r2SCAN+rVV10 gives the reaction Zn-O + H2O → Zn-OH + H-O of one molecule with one Zn-O bond in amorphous-phase ZnSnO₃ (one representative 2.06 Å Zn–O bond, attacked Zn bonded to 5 O, leaving O bonded to 2 Sn and 2 Zn at 104°, 109° and 110° to the bond, product state) (remark: a learned potential made the glass; other bonds change too) an interatomic distance from the attacked Zn center to the leaving-group O of 2.61 angstrom, a distance of the molecule's oxygen atom from the attacked zinc atom of 2.00 angstrom, a separation between the incoming molecule's O and the transferred H of 3.69 angstrom and a distance between the leaving O and the transferred H of 0.98 angstrom.